First-principles data

SrMgPd₅P₂ (P4/mmm, tetragonal) by r²SCAN → near-Fermi-level density of states (DOS, window half-width ≈ 0.4 eV) 0.313 states/eV per atom
Co3Cu3S8 (R-3m), neutral Cu-on-Co antisite, 28-atom cell by r²SCAN → near-Fermi-level density of states (DOS, window half-width ≈ 0.4 eV) 0.559 states/eV per atom
LaAl₂Si₂ (Fmmm, orthorhombic) by r²SCAN → near-Fermi-level density of states (DOS, window half-width ≈ 0.4 eV) 0.499 states/eV per atom
Mg₅Zn (R32, rhombohedral), neutral V_Zn center, 48-atom simulation cell by r2SCAN+D3(BJ) (remark: doubtful) → near-Fermi-level density of states (DOS, window half-width ≈ 0.4 eV) 0.306 states/eV per atom
VZrS₂Se₂ (P3̄m1, trigonal), As_Se center, 12.5% As-doped by vdW-DF-cx → near-Fermi-level density of states (DOS, window half-width ≈ 0.4 eV) 0.439 states/eV per atom, spin polarisation of the electronic states near the Fermi level 52.89 %, net spin magnetic moment per cell 3.31 μ_B, maximum spin magnetic moment on a single atom 1.107 μ_B
NiAu₄Cu₂ (I4/mmm, tetragonal), Cd_Au center, 6.25% Cd-doped by r²SCAN → near-Fermi-level density of states (DOS, window half-width ≈ 0.4 eV) 0.435 states/eV per atom
Y₅Co₂Cu (Fmmm, orthorhombic) by HSE06 → near-Fermi-level density of states (DOS, window half-width ≈ 0.4 eV) 0.736 states/eV per atom
HfTi₂Mn₈Zn (P3m1, trigonal) by SOGGA11 → near-Fermi-level density of states (DOS, window half-width ≈ 0.4 eV) 1.292 states/eV per atom